Within DFT-PBEsol, Rh3Cu4Ni (Cmmm) is found to have a mean atomic volume of 12.2 Å^3/atom.